First-principles data

Calculations on CdMg2O3 (space group P-3m1) with r²SCAN yield a net magnetic moment μ of 0.00 μB per atom.